Calculated properties

PET-OMat-S (machine-learned potential) run on Ca2Cu8Sb3As (Amm2) finished: arithmetic mean of the Voigt and Reuss shear moduli = 21.19 GPa, Hill Young's modulus E_H = 58.21 GPa, maximum zone-centre vibrational frequency of the computational cell = 210.9 cm^-1, formation energy referenced to the P42/mnm phases of CaCu4Sb2 and CaCu4As2 = 3.232 meV atom⁻¹, ν_H = 0.373, longitudinal wave speed c_L in a polycrystal = 3.914 km s⁻¹
r2SCAN+D3(BJ) run on 2H-TaS2, Sb substituting for S, 1 out of 16 finished: unit-cell edge length a = 3.316 Å, length of lattice vector c = 12.10 Å, ⟨d_NN⟩ (dopant site, 3-fold coordination) = 2.876 Å, relative change in volume per atom = -0.165 %
r2SCAN+D4 run on intermetallic LaZnAl (Imm2), (100)-oriented surface, 6.9 Å slab finished: WF = 3.32 eV
MGGAC run on LuPb2SbO6 (C2/m) finished: calculated largest spacing between adjacent energy levels near the Fermi level = 2.781 eV, calculated electronic gap between occupied and empty levels = 2.781 eV
r2SCAN+rVV10 run on indium gallium antimonide (In2Ga3Sb5) (I-4m2), (100)-oriented surface, 4.4 Å slab finished: ionisation energy = 4.91 eV
r2SCAN+D3(BJ) run on Sr4GeTeI2 (P2/m), neutral Ge-on-I antisite (site 1 of 2), 32 atoms per supercell (remark: doubtful: the moment doesn't fit the electron count, so bands are partly filled on this k-mesh) finished: total spin moment per cell = 2 μ_B, largest local spin magnetic moment μ_spin = 0.656 μ_B
r2SCAN run on scandium copper oxide (Sc3CuO) (Cmcm), neutral O vacancy defect, 30 atoms per supercell finished: DOS near E_F (about ±0.4 eV) = 0.829 states/eV per atom
r2SCAN run on CaAg2GeS4 (I222) finished: unit-cell edge length a = 6.832 Å, unit-cell parameter b = 7.145 Å, length of lattice vector c = 7.167 Å, ρ = 4.335 g/cc, average nearest-neighbour interatomic distance = 2.376 Å, average distance between Ag and its 5 nearest neighbours = 2.694 Å
r2SCAN+rVV10 run on intermetallic FeIr2 (C2/c), neutral Ir vacancy defect (next to 4 Fe and 8 Ir), 48 atoms per supercell finished: DOS near E_F (about ±0.4 eV) = 0.954 states/eV per atom, spin polarisation near the Fermi level = 0.32 %, total spin moment per cell = 0.647 μ_B, largest local spin magnetic moment μ_spin = 3.242 μ_B
HSE06 run on URhIn (P-62m), (10-10) surface, 12.3 Å film finished: WF = 3.32 eV
r2SCAN+rVV10 run on tin sulfide (Sn5S6) (C2/m), (010)-oriented surface, 11.2 Å slab finished: surface formation energy = 0.53 J m⁻²
optB88-vdW run on intermetallic Sc18Ni6PtAu11 (P31m) finished: DOS near E_F (about ±0.4 eV) = 0.776 states/eV per atom